Q: What does DFT (LDA) give for BiSn4In4Sb3 (P-43m) (remark: doubtful: the cell and its end members may not have kept one structure)?
A: The mixing enthalpy with respect to F-43m InSnBi and F-43m InSnSb is -0.328 meV/atom.